HSE06, on the structure from r²SCAN predicts that NaSbO2 [C2/c] has a high-frequency dielectric constant (HSE06) of 3.91. HSE06, on the structure from r²SCAN predicts that orthorhombic Ba2SiO4 [Pnma, #62] has a high-frequency dielectric constant (HSE06) of 3.22. HSE06, on the structure from r²SCAN+rVV10 gives Na2BrCl5 [C2/m] a high-frequency dielectric constant (HSE06) of 3.22. HSE06, on the structure from r²SCAN gives Na3TaO4 [C2/m] a high-frequency dielectric constant (HSE06) of 2.58. HSE06, on the structure from r²SCAN+rVV10 predicts that AsP [C2/m, #12] has a high-frequency dielectric constant (HSE06) of 12.29. HSE06, on the structure from r²SCAN gives Hg(SCN)2 [C2/m, #12] a high-frequency dielectric constant (HSE06) of 3.43. HSE06, on the structure from r²SCAN+rVV10 predicts that SrZrN2 [R-3m, #166] has a high-frequency dielectric constant (HSE06) of 7.81. HSE06, on the structure from r²SCAN+rVV10 predicts that avogadrite (KBF4) has a high-frequency dielectric constant (HSE06) of 1.82. HSE06, on the structure from r²SCAN+rVV10 predicts that Ba2ZrTiS6 [I4/m] has a high-frequency dielectric constant (HSE06) of 9.56. HSE06, on the structure from r²SCAN gives TiWB2O8 [I-4m2, #119] a high-frequency dielectric constant (HSE06) of 5.37. HSE06, on the structure from r²SCAN gives CaRe2O8 [P4/nnc, #126] a high-frequency dielectric constant (HSE06) of 2.56. HSE06, on the structure from r²SCAN gives Ca4Ge3Si2O14 [P321, #150] a high-frequency dielectric constant (HSE06) of 2.96. HSE06, on the structure from r²SCAN gives MgAl2Se4 [R-3m, #166] a high-frequency dielectric constant (HSE06) of 5.06. HSE06, on the structure from r²SCAN predicts that Zn2In(BO3)Br2 [R3, #146] has a high-frequency dielectric constant (HSE06) of 3.10. HSE06, on the structure from r²SCAN+rVV10 gives Tl2TiO3 [Pnma, #62] a high-frequency dielectric constant (HSE06) of 5.63. HSE06, on the structure from r²SCAN gives Pb7O4(BO3)Br3 [C2/c, #15] a high-frequency dielectric constant (HSE06) of 4.78.